First-principles data

Crystal, Symmetry, Method, Remark, Formation energy [eV/atom]
In2PSb, Amm2, MACE-MPA-0 (machine-learned potential), doubtful, 0.03